Calculated properties

r2SCAN predicts that L21 Co₂ZrSn has an E_form of -0.4 eV/atom. r2SCAN predicts that Al1 B6 Co6 in Cmmm has an E_form of -0.3 eV/atom. r2SCAN gives B2 Cr1 Fe1 O6 in R3̄ an E_form of -2.3 eV/atom. r2SCAN+U gives Be3 Cl8 Cr1 Hg1 in C2 an E_form of -1.4 eV/atom.